First-principles data

formula & space group & case & theory & result \\
\hline
MoW2O9 & P-3m1, #164 & under biaxial strain of +0.75% in the (0001) plane & DFT (PBEsol) & strain energy 1.319 meV per atom; average in-plane stress (σxx + σyy)/2 (tensile > 0) 2.196 GPa \\
ZnHgSSe & R3m & +1% uniaxial strain along [11-20] & DFT (PBEsol) & strain energy 0.395 meV per atom; tension-positive uniaxial stress 0.570 GPa \\